Simulation summary

PBEsol predicts that rhombohedral ScBeCF [R3̄m, no. 166] has a net magnetic moment μ of 0.00 μ_B/atom.